Computed values

We ran DFT-PBE on CsKF2 (R-3m) (on the lattice of CsAgF2) (remark: doubtful) and found that its CBM effective mass is 0.44 m_e.

We ran DFT-r2SCAN on monoclinic ScCu2InO4 (C2/m) and found that its CBM effective mass is 0.54 m_e.

When monoclinic CdHgZn2S4 (Cm) is calculated with vdW-DF, the CBM effective mass is 0.11 m_e.

We ran DFT-PBE on orthorhombic ScPb2NbO6 (Amm2) (-3% biaxial strain in the (100) plane) (remark: doubtful) and found that its CBM effective mass is 1.00 m_e.

When trigonal Sc2Ge2O5 (P-3m1) is calculated with DFT (LDA), the CBM effective mass is 0.63 m_e.

When orthorhombic GeSi2O6 (C222) (+0.5% uniaxial strain along [001]) is calculated with GLLB-SC, the CBM effective mass is 0.60 m_e.

We ran DFT-PBE on monoclinic germanium dioxide (GeO2) (Cc) and found that its CBM effective mass is 0.50 m_e.

We ran TASK on orthorhombic In2Ga2AlN5 (C2221) (+0.5% uniaxial strain along [010]) and found that its CBM effective mass is 0.17 m_e.

When Cs3YBr6 (Fm-3m) (at 3 GPa) is calculated with DFT (LDA) (remark: doubtful: the result may have an error that comes from the set-up or the analysis), the CBM effective mass is 0.55 m_e.

We ran r²SCAN+rVV10 on orthorhombic Ba3Ti2ZrO9 (Cmmm) and found that its CBM effective mass is 0.68 m_e.

When monoclinic HfSi5N8 (Pm) (on the lattice of GeSi5N8) is calculated with AM05 (remark: doubtful), the CBM effective mass is 0.90 m_e.

When rhombohedral ordered Mg0.4Zn0.6O (R3m) (at 6 GPa) is calculated with vdW-DF2, the CBM effective mass is 0.24 m_e.